r²SCAN gives BeHgPbSe4 (space group Ama2) a volume of 27 Å³ per atom.

GGA-PBEsol gives ordered In0.5Al2.5As2Bi (space group P3m1) a volume of 26 Å³ per atom.

AM05 predicts that BaCuSO (space group Pmmm) (-1.5% uniaxial strain along [001]) has a volume of 20 Å³ per atom.

HSE06 predicts that SrAg4Zn (space group P-6m2) (under biaxial strain of +1% in the (0001) plane) has a volume of 22 Å³ per atom.